WC gives an ultrathin sheet of ordered GeS0.5Se0.5 (in-plane εxx = εyy = +4.8%) an electron affinity of 3.73 eV. HSE06@PBE gives an ultrathin sheet of GaSbSe2Te (in-plane εxx = εyy = +3%) (remark: doubtful) an electron affinity of 5.22 eV.